HSE06 on r2SCAN geometries gives an O atom (bonded to 3 In and 1 Zn; 3.28 Å from the defect) at an O vacancy (charge +2; the missing O was bonded to 2 Ga and 3 Zn; nearest metals Zn at 2.1 Å, Ga at 2.2 Å, Zn at 2.4 Å, Zn at 2.4 Å and Ga at 2.8 Å) in low-density amorphous InGaZnO₄ (5.53 g/cm³) (remark: such values missed their lab check; a learned potential made the glass; includes a lasting rearrangement of the glass) a ¹⁷O QCC (C_Q) of 1.62 MHz.